Computed values

Compound; Space group; System; Theory; Result
ordered ZnSe0.6Te0.4; Imm2; under uniaxial strain of +2% in the [001] direction, other dimensions fixed; SevenNet-0 (machine-learned potential); "E_strained − E_unstrained 2.088 meV atom⁻¹; applied uniaxial stress (σ > 0 for tension) 1.279 GPa"
K4BePAs; R3m; strained +1.12% in shear between [1-100] and [0001]; DFT (PBE); "E_strained − E_unstrained 0.054 meV atom⁻¹; shear component of the stress tensor 0.047 GPa"
ScTlS2 (scandium thallium sulfide); P6_3/mmc; +2% (10-10) biaxial strain; PET-OMAD-S (machine-learned potential); "E_strained − E_unstrained 5.940 meV atom⁻¹; mean in-plane stress (negative in compression) 2.079 GPa"
alpha-LiAlO2; R-3m; +2.4% (0001) biaxial strain; DFT (PBEsol); "E_strained − E_unstrained 12.94 meV atom⁻¹; mean in-plane stress (negative in compression) 10.74 GPa"
ordered Hf0.5Zr0.5O2; P-4m2; -0.5% (110) biaxial strain; DFT (PBE); "E_strained − E_unstrained 0.767 meV atom⁻¹; mean in-plane stress (negative in compression) -1.974 GPa"
SnSi3; P-4m2; +3.6% shear strain between [001] and [100]; GFN1-xTB (tight binding); "E_strained − E_unstrained 3.774 meV atom⁻¹; shear component of the stress tensor 1.394 GPa"
Ge2Sb2Se2Te3; Cm; -1.5% (100) biaxial strain; DFT (PBEsol); "E_strained − E_unstrained 4.990 meV atom⁻¹; mean in-plane stress (negative in compression) -1.849 GPa"
tausonite (SrTiO3); -; +4.5% (001) biaxial strain; DFT (PBEsol); "E_strained − E_unstrained 49.68 meV atom⁻¹; mean in-plane stress (negative in compression) 13.95 GPa"